- IrPd3 (P21/m): GGA-PBEsol V/N 14.4 Å^3/atom
- Sn3Ge4Si2C (Cm): LAK (remark: doubtful: it includes the strain energy of another functional's geometry) enthalpy of formation 0.33 eV/atom